First-principles data

amorphous mixed oxide of indium, gallium and zinc in the atomic proportions 1:2:1, O atom (bonded to 2 In and 1 Ga; 2.83 Å from the defect) at an O vacancy holding one H (charge +1; as H on metal; the missing O was bonded to 1 In and 2 Ga; nearest metals Ga at 1.8 Å, Ga at 2.2 Å, In at 3.3 Å, In at 3.4 Å and Ga at 3.5 Å); HSE06 on r2SCAN geometries (remark: such values missed their lab check; a learned potential made the glass); NQCC C_Q for ¹⁷O 6.16 MHz
Ga_Si defect 5.0 Å beneath the Ni/Si-terminated (010) surface of NiSi, cell edges b₀ < a₀ < c₀; rev-vdW-DF2; Ga z-coordinate relative to the top atoms of the clean slab (positive towards vacuum) -4.96 angstrom; off-center displacement of Ga 0.05 angstrom; d_min(Ga–Ni) 2.36 angstrom; d_min(Ga–Si) 2.70 angstrom; Bader charge on Ga 0.40 e; maximum relaxation distance of any host atom 0.12 angstrom
MoP (P-6m2), cleavage on the (11-20) plane, WC-type structure, cut between atomic planes 1.62 Å apart, with Mo and P outermost on both sides; PBEsol on rescaled r2SCAN geometries (remark: not checked against measurements; may be of another magnetic state); sum of the unrelaxed surface energies of the two cleavage faces (γ_1 + γ_2) 5.98 J m⁻²; maximum traction under rigid separation (estimated at the r2SCAN peak-traction opening) 42.3 GPa
fluorine substituting for oxygen in amorphous indium zinc oxide with In:Zn = 1:2, for E_F at the conduction band minimum and ½F2 and ½O2 reservoirs, at the oxygen site formerly bound to zinc at 1.96 and 2.03 Å and indium at 2.06 and 2.46 Å; DD-PBE0 (remark: a learned potential made the glass; not checked against measurements; one site in one model); E^f (q = +1) -1.55 eV
fluorinated α-Al2O3 (0001) surface with an F coverage of 10.2 nm⁻², top Al atom (originally bonded to 3 F and 3 O) carrying 3 I (the surface has 3 F fewer), restructured surface, 1.37 nm² supercell; r2SCAN+rVV10 (remark: a state may be metastable; the surface has many rebuilt forms, and lower ones may exist); outward relaxation of the Al atom 0.13 angstrom
individual Pb atom on the (0001) surface of Ti; transition-state theory on r2SCAN+rVV10 with PBEsol's prefactor (remark: this method missed its lab check on barriers; only a scale, as the barrier is under 3 kT); k_hop per path along the easiest direction (T = 25 °C) 1.6e+10 s⁻¹; k_hop per path along the easiest direction (T = 100 °C) 2.8e+10 s⁻¹; k_hop per path along the easiest direction (T = 250 °C) 5.3e+10 s⁻¹; k_hop per path along the easiest direction (T = 400 °C) 7.6e+10 s⁻¹
OH-terminated α-cristobalite SiO2(101) with 4.9 single Si-OH groups per nm², band of the torsion of OH bonded to Hf (mixed with the bend of OH bonded to Hf and Si; one mode per cell) at the reacting site after the step O-HfCl2(OH)* + H2O → O-HfCl(OH)2* + HCl (earlier: HfCl4 binds at O-H and loses Cl as HCl, then H2O replaces the grafted group's Cl with OH, releasing HCl), supercell cross-section 1.6 nm²; DFT-PBEsol (remark: not checked against measurements; the product may have lower forms; less sure, as it couples to atoms that were held; rough, from few k-points); I_IR per cell (in-plane, x + y) 130 km/mol
amorphous mixed oxide of indium, gallium and zinc in the atomic proportions 4:1:1, Zn atom (neighbours O at 1.93, 1.93, 1.97 and 1.99 Å; nearest metal Ga at 3.15 Å), melt-quench model no. 7, without defects; DFT-r2SCAN (remark: not checked against measurements; a learned potential made the glass); initial-state ΔBE(Zn 1s) vs. the Zn mean in the defect-free film -0.30 eV